DFT results

crystal, system, functional, remark, initial-state contribution to the mean oxygen 1s binding-energy shift from the same atoms in the absence of the defect [eV]
amorphous indium gallium oxide with an atomic In:Ga ratio of 1:2, "14 O atoms (those within 4 Å of the defect) at an O vacancy holding one H (charge +1; as H on metal; the missing O was bonded to 2 In and 2 Ga; nearest metals Ga at 1.9 Å, In at 2.1 Å, In at 2.3 Å, Ga at 2.5 Å and Ga at 3.7 Å)", r2SCAN meta-GGA, "not checked against measurements; a learned potential made the glass; the structure isn't a minimum in HSE06; without the cell's charged background, about 0.2 eV higher per unit of positive charge", 0.14
amorphous InGaZnO_x (In/Ga/Zn molar ratio 3/2/1), "12 O atoms (those within 4 Å of the defect) at an O vacancy (charge 0; the missing O was bonded to 3 In and 1 Ga; nearest metals In at 1.9 Å, In at 2.1 Å, In at 2.4 Å, Ga at 2.4 Å and Ga at 3.7 Å)", r2SCAN meta-GGA, not checked against measurements; a learned potential made the glass; it may ionize in a larger cell, -0.10
amorphous InGaZnO_x (In/Ga/Zn molar ratio 1/1/2), "15 non-hydroxyl O atoms (those within 4 Å of the defect) at interstitial H (charge +1; as a hydroxyl; nearest metals Zn at 2.3 Å, Zn at 2.4 Å, Ga at 2.8 Å, Zn at 3.1 Å and Ga at 3.2 Å)", r2SCAN meta-GGA, "not checked against measurements; a learned potential made the glass; without the cell's charged background, about 0.2 eV higher per unit of positive charge", 0.16
amorphous In-Ga-Zn oxide (In:Ga:Zn = 1:2:1), "13 non-hydroxyl O atoms (those within 4 Å of the defect) at interstitial H (charge -1; as a hydroxyl; nearest metals Ga at 2.2 Å, Zn at 2.4 Å, Zn at 2.5 Å, Ga at 2.5 Å and Zn at 2.6 Å)", r2SCAN meta-GGA, "not checked against measurements; a learned potential made the glass; metals trap two of the electrons, and in HSE06 such forms are almost never as stable as charge +1; includes a lasting rearrangement of the glass; without the cell's charged background, about 0.2 eV higher per unit of positive charge", -0.06
amorphous indium zinc oxide with an atomic In:Zn ratio of 2:1, "14 non-hydroxyl O atoms (those within 4 Å of the defect) at two interstitial H from a split H2 (charge 0; as one H on metal and a hydroxyl; the metals nearest to either H are Zn at 1.8 Å, In at 2.0 Å, Zn at 2.5 Å, In at 2.6 Å and In at 2.6 Å)", r2SCAN meta-GGA, not checked against measurements; a learned potential made the glass, 0.03
amorphous gallium zinc oxide with an atomic Ga:Zn ratio of 1:5, "15 O atoms (those within 4 Å of the defect) at an O vacancy holding two H (charge 0; as two H on metals; the missing O was bonded to 4 Zn; nearest metals Zn at 2.0 Å, Zn at 2.1 Å, Zn at 2.4 Å, Zn at 2.8 Å and Zn at 2.9 Å)", r2SCAN meta-GGA, not checked against measurements; a learned potential made the glass; includes a lasting rearrangement of the glass, -0.05
amorphous indium gallium oxide with an atomic In:Ga ratio of 1:5, "19 O atoms (those within 4 Å of the defect) at an O vacancy with one H 3.2 Å away (charge -1; as H on metal; the missing O was bonded to 3 Ga; the metals nearest to the vacant site are Ga at 1.6 Å, In at 1.8 Å, Ga at 2.1 Å, Ga at 3.1 Å and Ga at 3.4 Å)", r2SCAN meta-GGA, "not checked against measurements; a learned potential made the glass; metals trap two of the electrons, and in HSE06 such forms are almost never as stable as charge +1; without the cell's charged background, about 0.2 eV higher per unit of positive charge", -0.12
amorphous InGaZnO_x (In/Ga/Zn molar ratio 10/1/1), "18 O atoms (those within 4 Å of the defect) at an O vacancy with one H 2.1 Å away (charge -1; as H on metal; the missing O was bonded to 3 In and 1 Zn; the metals nearest to the vacant site are In at 1.6 Å, In at 1.8 Å, Zn at 2.4 Å, In at 2.8 Å and In at 3.5 Å)", r2SCAN meta-GGA, "not checked against measurements; a learned potential made the glass; it may ionize in a larger cell; metals trap two of the electrons, and in HSE06 such forms are almost never as stable as charge +1; without the cell's charged background, about 0.2 eV higher per unit of positive charge", 0.01